r2SCAN+U+rVV10 gives Fe2OCl4 in C2/m a volume of 20.4 Å3/atom. r2SCAN predicts that LiClO4 (lithium perchlorate) in F-43m has a B_0 of 23 GPa.